Simulation summary

With r2SCAN, we obtain for SrCa4Ag5 [P4/mmm] a shear modulus of 15.7 GPa, a Young's modulus E of 41.4 GPa, a transverse contraction ratio of 0.32, a crystallographic density Dx of 5.05 g/cm³, a bulk modulus of elasticity of 38.4 GPa and an A^U of 0.11.